First-principles data

With DFT (r2SCAN), we obtain for SiSn (Fmmm, orthorhombic) (-0.8% biaxial strain parallel to (010)) a longest Si–X distance (X = first-shell neighbor) of 2.618 angstrom and an out-of-plane strain normal to (010) of 0.633 %.
With DFT (LDA), we obtain for ZrRuGa (Imma) a calculated E_gap of 0.00 eV.
Calculations on hafnium oxide (Pa-3, cubic) with DFT (r2SCAN) yield a lowest ω_opt(Γ) (< 0 if imaginary) of -138.3 cm-1.
Calculations on AuCdGaTe3 (Cm, monoclinic) with MACE-MPA-0 (machine-learned potential) yield a lowest ω_opt(Γ) (< 0 if imaginary) of 26.60 cm-1.
Calculations on MgSc2Pd3 (P4/mmm) with PET-OMat-S (machine-learned potential) yield an elastic modulus C44 of 45.80 GPa, a VRH Poisson's ratio of 0.351, a vL (polycrystal) of 4.563 km/s, a transverse sound velocity vt of the polycrystalline aggregate of 2.185 km/s and an elastic Debye temperature θD of 281.1 K.
With DFT (r2SCAN), we obtain for SrHfN2 (R-3m, rhombohedral) (at the lattice parameters of CaHfN2) a lowest ω_opt(Γ) (< 0 if imaginary) of 130.5 cm-1.
Calculations on AgCuAl2 (R3m, rhombohedral) with hybrid DFT (HSE06) (remark: without LO-TO splitting) yield a highest Γ-point phonon frequency of 281 cm-1.
With hybrid DFT (HSE06), we obtain for MnAl (P4/mmm) (at 15 GPa) a magnetic moment per atom of 1.67 μ_B/atom.